Calculated properties

Ca interstitial in hydrogenated amorphous silicon carbonitride (a-SiCN:H, 21 at.% H) (EF = Eg/2 above the VBM) was studied in HSE06 on r²SCAN geometries (remark: not checked against measurements; the glass is a bond-switching model; no lower charge was tried; the guest binds to a flaw of the glass in some cells), where its preferred charge state equals 0.00 e.

an extra Ge atom in amorphous SiBCN with 8% H (Fermi level at mid-gap) was studied in r2SCAN (remark: not checked against measurements; the glass is a bond-switching model; no lower charge was tried; the guest binds to a flaw of the glass in some cells), where its preferred charge state equals 0.00 e.

Within r²SCAN+rVV10 on r²SCAN geometries, an added germanium atom in sp²-hybridized amorphous BN (EF = Eg/2 above the VBM) (remark: not checked against measurements; the glass is a bond-switching model; no lower charge was tried; the guest binds to a flaw of the glass in some cells) is found to have a preferred charge state of 0.00 e.

an extra In atom in amorphous Zn2SiO4 (Fermi level at mid-gap) was studied in r²SCAN+rVV10 on r²SCAN geometries (remark: not checked against measurements; a learned potential made the glass), where its preferred charge state equals 3 e.

As-site Ge in the core of the 90° As-core Shockley partial in GaAs (space group F-43m, No. 216) (Burgers vector 1/6⟨112⟩, line along ⟨110⟩, glide plane (111), core structure: glide set, with the double-period reconstruction, one defect per 16.0 Å of line) was studied in HSE06 on r²SCAN geometries (remark: not checked against measurements), where its most stable charge state at the dislocation core with the Fermi level at mid-gap equals -1 e and its most stable charge state in the bulk with the Fermi level at mid-gap equals -1 e.

an interstitial Ag atom in a-SiOₓ (x = 1.5) (EF = Eg/2 above the VBM) was studied in r²SCAN+rVV10 on r²SCAN geometries (remark: not checked against measurements; the glass is a bond-switching model; charge or spin leaves the guest in some cells), where its preferred charge state equals 0.00 e.

Within HSE06 on r²SCAN geometries, amorphous Si2N2O with one added Y atom (EF = Eg/2 above the VBM) (remark: not checked against measurements; a learned potential made the glass; the guest binds to a flaw of the glass in some cells) is found to have a preferred charge state of 1 e.

A vacant Ge site at the Shockley partial with a 90° angle between line and Burgers vector in Ge (space group Fd-3m, No. 227) (Burgers vector 1/6⟨112⟩, line along ⟨110⟩, glide plane (111), core structure: glide set, with the single-period reconstruction, one defect per 16.1 Å of line) was studied in HSE06 on r²SCAN geometries (remark: not checked against measurements; an electronic state is unsure), where its most stable charge state at the dislocation core with the Fermi level at mid-gap equals -1 e, its most stable charge state in the bulk with the Fermi level at mid-gap equals -2 e, its Fermi level above the bulk VBM at which the defect at the core changes between charge states 0 and -1 equals 0.36 eV, its (0/-1) transition level above the bulk valence band maximum for the defect in bulk material equals 0.23 eV, its (-1/-2) transition level above the bulk valence band maximum for the defect in bulk material equals 0.34 eV and its (-2/-3) transition level above the bulk valence band maximum for the defect in bulk material equals 0.56 eV.

Within PBEsol on r²SCAN geometries, an extra Mg atom in amorphous CaMgSi2O6 (Fermi level at mid-gap) (remark: not checked against measurements; a learned potential made the glass) is found to have a preferred charge state of 2 e.

Sc on Si's site at the Si core of the 30° Shockley partial in SiC (space group F-43m) (Burgers vector 1/6⟨112⟩, line along ⟨110⟩, glide plane (111), core structure: glide set, with its core atoms paired along the line, one defect per 12.3 Å of line) was studied in HSE06 on r²SCAN geometries (remark: not checked against measurements), where its most stable charge state at the dislocation core with the Fermi level at mid-gap equals 1 e, its most stable charge state in the bulk with the Fermi level at mid-gap equals -1 e, its Fermi level above the bulk VBM at which the defect at the core changes between charge states +1 and -1 equals 1.42 eV and its (0/-1) transition level above the bulk valence band maximum for the defect in bulk material equals 0.57 eV.

an extra Ni atom in organosilicate glass (SiCOH) with one methyl group to each Si (Fermi level at mid-gap) was studied in PBEsol on r²SCAN geometries (remark: not checked against measurements; the glass is a bond-switching model; a higher charge may be more stable), where its preferred charge state equals 0.00 e.

Within r²SCAN+rVV10 on r²SCAN geometries, amorphous MgSiO3 with one added Ni atom (EF = Eg/2 above the VBM) (remark: not checked against measurements; a learned potential made the glass) is found to have a preferred charge state of 1 e.

The indium vacancy in the core of the 90° In-core Shockley partial in InP (space group F-43m, No. 216) (Burgers vector 1/6⟨112⟩, line along ⟨110⟩, glide plane (111), core structure: glide set, with the double-period reconstruction, one defect per 16.7 Å of line) was studied in HSE06 on r²SCAN geometries (remark: not checked against measurements; a neighbour fills the vacancy at the core or in the bulk), where its thermodynamically stable defect charge state at the core, EF at 64% of the band gap above the VBM equals 1 e, its lowest-formation-energy charge state in the bulk crystal, EF − EV = 64% of Eg equals 1 e, its (+3/+1) transition level above the bulk valence band maximum for the defect in bulk material equals 0.39 eV and its (+1/-3) transition level above the bulk valence band maximum for the defect in bulk material equals 1.08 eV.

Mn on Si's site at the 30° Shockley partial in Si (space group Fd-3m) (Burgers vector 1/6⟨112⟩, line along ⟨110⟩, glide plane (111), core structure: glide set, with its core atoms paired along the line, one defect per 15.4 Å of line) was studied in HSE06 on r²SCAN geometries (remark: not checked against measurements), where its most stable charge state at the dislocation core with the Fermi level at mid-gap equals -1 e, its most stable charge state in the bulk with the Fermi level at mid-gap equals 0.00 e, its Fermi level above the bulk VBM at which the defect at the core changes between charge states 0 and -1 equals 0.49 eV, its (+1/0) transition level above the bulk valence band maximum for the defect in bulk material equals 0.26 eV, its (0/-1) transition level above the bulk valence band maximum for the defect in bulk material equals 0.61 eV and its (-1/-2) transition level above the bulk valence band maximum for the defect in bulk material equals 1.00 eV.

Within DD-PBE0 on r²SCAN geometries, an extra Ir atom in porous organosilicate dielectric (SiCOH) with 2 CH3 : 3 Si (EF = Eg/2 above the VBM) (remark: not checked against measurements; the glass is a bond-switching model) is found to have a preferred charge state of 1 e.

an interstitial Sc impurity in hydrogenated silicon nitride dielectric (amorphous SiN:H, [H] = 20 at.%) (EF = Eg/2 above the VBM) was studied in HSE06 on r²SCAN geometries (remark: not checked against measurements; the glass is a bond-switching model; the guest binds to a flaw of the glass in some cells), where its preferred charge state equals 1 e.